Simulation summary

PBEsol predicts that K$_{2}$Ag$_{8}$Te$_{3}$Se$_{3}$ [Pmm2, no. 25] has a mass per unit volume of 6.628 g/cm³, a mean nearest-neighbor separation of 2.787 Å, a unit cell dimension a of 4.289 Å, a lattice parameter b of 10.50 Å, a lattice constant c of 8.684 Å and an avg. NN distance at the K site (20 neighbors) of 3.910 Å. PBEsol predicts that CoNiCu$_{2}$ [R-3m, no. 166] has a unit cell dimension a of 2.469 Å, a lattice constant c of 24.61 Å, a mass per unit volume of 9.385 g/cm³ and a mean nearest-neighbor separation of 2.469 Å. PET-MAD-S 1.6 (machine-learned potential) predicts that Ge$_{2}$BC$_{2}$ [I4/mmm, no. 139] has a volume of 12 Å^3/atom. HSE06@PBE predicts that HgAl$_{2}$Se$_{4}$ [Fd-3m, no. 227] has a calculated band gap of 1.2 eV.